{"formula": "reaction Ir(EtCp)(chd)* → Ir(cyclo[C(CHCH3)CHCHCHCH])(chd)* + H* on Ir(111) precovered with 5.0 O per nm²", "case": "1.61 nm² cell, chd: 1,3-cyclohexadiene", "xc": "harmonic transition-state theory on optB88-vdW//rev-vdW-DF2", "remark": "the same calculation in rev-vdW-DF2 missed its lab check on clean surfaces' barriers; any barrier to entering the layer is left out; may be too fast, as any rise to the separated fragments isn't counted", "log10 of the reaction probability per collision from the gas (300 °C, if the layer doesn't block it)": 0.0}
{"formula": "N2H4(ad) → 2 NH2(ad) on Mo(110) (NH precoverage: 7.1 nm⁻²)", "case": "periodic surface cell of 1.12 square nanometres", "xc": "harmonic transition-state theory on rev-vdW-DF2", "remark": "this method missed its lab check on clean surfaces' barriers; the layer has a lower arrangement that the search missed; the search may have missed a lower arrangement of the layer; any barrier to entering the layer is left out", "log10 of the reaction probability per collision from the gas (300 °C, if the layer doesn't block it)": 0.0}
{"formula": "the reaction Cu(dmap)2* → Cu(dmap)* + dmap* on Al-terminated θ-CuAl2(001) precovered with 3.8 CH3 per nm²", "case": "1.83 nm² cell, dmap: 1-dimethylamino-2-propoxide", "xc": "harmonic transition-state theory on RPBE//rev-vdW-DF2", "remark": "the saddle has no imaginary mode on a rigid slab; the surface itself rearranges; the layer rearranges into a higher form than its reference, and a lower one may exist; the search may have missed a lower arrangement of the layer; may be too fast, as any rise to the separated fragments isn't counted", "log10 of the reaction probability per collision from the gas (300 °C, if the layer doesn't block it)": 0.0}
{"formula": "reaction Ru(PhEt)(chd)* → Ru(cyclo[C(CHCH3)CHCHCHCHCH])(chd)* + H* on Ru(0001) precovered with 7.5 NH per nm²", "case": "1.59 nm² cell, PhEt: ethylbenzene, chd: 1,3-cyclohexadiene", "xc": "harmonic transition-state theory on optB88-vdW//rev-vdW-DF2", "remark": "the same calculation in rev-vdW-DF2 missed its lab check on clean surfaces' barriers; any barrier to entering the layer is left out; may be too fast, as any rise to the separated fragments isn't counted", "log10 of the reaction probability per collision from the gas (300 °C, if the layer doesn't block it)": -1.9}
{"formula": "elementary step O2* → 2O* on Rh(111) with an O precoverage of 11.9 × 10¹⁴ atoms/cm²", "case": "periodic surface cell of 1.01 square nanometres", "xc": "harmonic transition-state theory on r2SCAN+rVV10//rev-vdW-DF2", "remark": "the same calculation in rev-vdW-DF2 missed its lab check on clean surfaces' barriers; any barrier to entering the layer is left out; the slab's lower magnetic state isn't used", "log10 of the reaction probability per collision from the gas (300 °C, if the layer doesn't block it)": -4.6}
{"formula": "elementary step *Si2H6 → *SiH3SiH2 + *H on Si-terminated C54-TiSi2(111) in the presence of 4.4 preadsorbed CH3CH(CH3)O per nm²", "case": "periodic surface cell of 1.36 square nanometres", "xc": "harmonic transition-state theory on rev-vdW-DF2", "remark": "this method missed its lab check on clean surfaces' barriers; the layer has a lower arrangement that the search missed; the surface itself rearranges; counts from the reactant's rearranged layer; the top may be too high, as its layer is in a higher form than the reactant's; the search may have missed a lower arrangement of the layer; the barrier may be far too high, as the top wasn't joined to the reactant; no saddle, as the path falls straight to the products; further bonds break past the saddle", "log10 of the reaction probability per collision from the gas (300 °C, if the layer doesn't block it)": -11.8}
{"formula": "the reaction Pt(MeCp)(CH3)3* → Pt(MeCp)(CH3)2* + CH3* on Si-terminated PtSi(011) (axes b < a < c) precovered with 3.8 N(CH3)2 per nm²", "case": "1.58 nm² cell", "xc": "harmonic transition-state theory on RPBE//rev-vdW-DF2", "remark": "may be too fast, as any rise to the separated fragments isn't counted", "log10 of the reaction probability per collision from the gas (300 °C, if the layer doesn't block it)": -23.6}
{"formula": "chlorine transfer to the surface (MoO2Cl2* → MoO2Cl* + Cl*) on tetragonal MoSi2(112) with Si termination and an initial Cl adatom density of 4.8 nm⁻²", "case": "periodic surface cell of 1.24 square nanometres", "xc": "harmonic transition-state theory on RPBE//rev-vdW-DF2", "remark": "the surface itself rearranges; the layer rearranges into a higher form than its reference, and a lower one may exist; may be too fast, as any rise to the separated fragments isn't counted", "log10 of the reaction probability per collision from the gas (300 °C, if the layer doesn't block it)": -18.0}
{"formula": "Si3H8* → SiH3SiHSiH3* + H* on the Ni/Si-terminated NiSi(010) surface (lattice parameters b < a < c)", "xc": "harmonic transition-state theory on r2SCAN+rVV10//rev-vdW-DF2", "remark": "the same calculation in rev-vdW-DF2 missed its lab check on barriers; further bonds break past the saddle", "log10 of the reaction probability per collision from the gas (300 °C)": 0.0}